Task: estimate the r²SCAN+rVV10 result for monoclinic Li$_2$HfS$_3$ (space group No. 12).
Answer: volume 17.5 Å³/atom